- tetragonal Zn5OS4 in I-4, no. 82, carriers: holes: full matrix elements in PBEsol, on HSE06's bands full-matrix-element hole mobility 29 cm²/(V s)
- chalcopyrite CuBS2, carriers: holes: full matrix elements in PBEsol, on HSE06's bands full-matrix-element hole mobility 350 cm²/(V s)
- orthorhombic rubidium tin oxide Rb2Sn2O3 in Pmmn, no. 59: full matrix elements in PBEsol, on HSE06's bands full-matrix-element hole mobility 110 cm²/(V s)
- β-Mg3As2, carriers: holes: full matrix elements in PBEsol, on HSE06's bands full-matrix-element hole mobility 120 cm²/(V s)
- tetragonal SiP in P42/m, no. 84, carriers: holes: full matrix elements in PBEsol, on HSE06's bands full-matrix-element hole mobility 460 cm²/(V s)
- half-Heusler TiCoSb in F-43m, carriers: holes: full matrix elements in PBEsol, on HSE06's bands full-matrix-element hole mobility 55 cm²/(V s)
- cubic Y-Au-Bi compound Y3Au3Bi4 in I-43d, no. 220, carriers: holes: full matrix elements in PBEsol, on HSE06's bands full-matrix-element hole mobility 23 cm²/(V s)
- cubic scandium carbide Sc4C3 in I-43d, no. 220: full matrix elements in PBEsol, on HSE06's bands full-matrix-element hole mobility 760 cm²/(V s)
- orthorhombic cadmium arsenide CdAs2 in Pna21, no. 33, carriers: holes: full matrix elements in PBEsol, on HSE06's bands full-matrix-element hole mobility 51 cm²/(V s)
- CdZnTe2 in P-4m2, carriers: holes: full matrix elements in PBEsol, on HSE06's bands full-matrix-element hole mobility 160 cm²/(V s)
- 2H-LiTaSe2, carriers: holes: full matrix elements in PBEsol, on HSE06's bands full-matrix-element hole mobility 230 cm²/(V s)